First-principles data

Q: What does DFT-PBE give for AlGa3B2P6 (space group Pm)?
A: The lattice constant a is 6.422 Å, the lattice constant b is 3.637 Å and the lattice constant c is 8.997 Å.

Q: What does DFT-r2SCAN give for an oxygen dopant on a nitrogen site in Al2NP (space group R3m) (1 in 7)?
A: The lattice constant a is 3.494 Å, the lattice constant c is 17.19 Å and the change in volume per atom is 1.957 %.

Q: What does DFT-PBE give for Ni3S2 (space group R32)?
A: The lattice constant a is 5.725 Å, the lattice constant c is 7.131 Å, the density is 5.912 g/cm³, the mean distance to the nearest neighbour is 2.255 Å and the shortest distance between two atoms is 2.255 Å.
In experiments on it, a = 5.746, c = 7.134 Å (heazelwoodite, rhombohedral) and the density is 5.82 g/cm³ (heazlewoodite, measured specific gravity, natural mineral).

Q: What does DFT-PBEsol give for Ge3Si (space group C2/m)?
A: The lattice constant a is 13.17 Å, the lattice constant b is 3.979 Å, the lattice constant c is 6.874 Å and the β of the conventional cell is 100.1 °.

Task: estimate the r2SCAN+D3(BJ) result for a germanium dopant on an aluminum site in indium aluminum gallium telluride In2AlGaTe4 (space group P3m1) (1 in 4).
Answer: lattice constant a 4.200 Å, lattice constant c 17.58 Å, mean distance from the doped site to its 4 nearest neighbours 2.723 Å and change in volume per atom 0.259 %

Q: What does DFT-PBE give for the sodium copper titanium selenide NaCu3TiSe4 (space group P-43m)?
A: The lattice constant a is 5.919 Å, the density is 4.624 g/cm³, the mean distance to the nearest neighbour is 2.470 Å and the mean distance from Cu to its 4 nearest neighbours is 2.511 Å.

Task: estimate the DFT-PBE result for a bismuth dopant on a silicon site (site 2 of 5) in Si5C4Ge (space group Cm) (1 in 15).
Answer: lattice constant a 11.00 Å, lattice constant b 3.249 Å, lattice constant c 8.051 Å, mean distance from the doped site to its 3 nearest neighbours 2.313 Å and change in volume per atom 4.489 %

Task: estimate the DFT-PBE result for the nickel molybdenum phosphide NiMoP2 (space group P6_3/mmc).
Answer: lattice constant a 3.350 Å and lattice constant c 11.17 Å

Task: estimate the DFT-PBEsol result for a silver dopant on a magnesium site in MgW intermetallic (space group Cmmm) (under -1% of biaxial strain in the (010) plane, 1 in 18).
Answer: lattice constant a 3.321 Å, lattice constant b 4.245 Å, lattice constant c 4.651 Å, mean distance from the doped site to its 14 nearest neighbours 2.951 Å and change in volume per atom -0.259 %

Q: What does DFT-PBE give for TiVCo2Si2 (space group P21/m)?
A: The lattice constant a is 6.033 Å, the lattice constant b is 3.647 Å, the lattice constant c is 6.865 Å, the density is 5.999 g/cm³, the mean distance to the nearest neighbour is 2.366 Å and the β of the conventional cell is 90.74 °.

Q: What does DFT-r2SCAN give for a manganese dopant on a titanium site in strontium titanium niobium oxide Sr2TiNbO6 (space group P4/mmm) (1 in 4)?
A: The lattice constant a is 5.641 Å, the lattice constant c is 4.000 Å and the change in volume per atom is 1.282 %.

Task: estimate the PBE+D3(BJ) result for As substituting for S (next to 3 In) in InGa3Se2S2 (space group P3m1) (1 in 8).
Answer: lattice constant a 3.773 Å, lattice constant c 15.69 Å, mean distance from the doped site to its 3 nearest neighbours 2.587 Å and change in volume per atom 0.042 %

Task: estimate the DFT-PBEsol result for a 2D form of titanium rhenium sulfide TiReS4 (under -0.75% of biaxial strain in its plane).
Answer: lattice constant a 3.134 Å, lattice constant b 5.515 Å and height between the outermost atoms 3.096 Å

Task: estimate the DFT-PBE result for a gallium dopant on an aluminum site in indium aluminum sulfide InAlS3 (space group R-3) (1 in 6).
Answer: lattice constant a 6.355 Å, lattice constant c 17.32 Å, mean distance from the doped site to its 6 nearest neighbours 2.480 Å and change in volume per atom 0.542 %

Task: estimate the DFT-PBEsol result for the strontium gold carbide Sr2AuC (space group Cmcm).
Answer: lattice constant a 4.014 Å, lattice constant b 19.32 Å, lattice constant c 5.013 Å, density 6.563 g/cm³, mean distance to the nearest neighbour 2.680 Å and shortest distance between two atoms 2.530 Å

Task: estimate the DFT-PBEsol result for an antimony dopant on a germanium site (site 1 of 2) in GeSi6 (space group P1) (1 in 4) (remark: doubtful).
Answer: lattice constant a 3.901 Å and lattice constant c 11.62 Å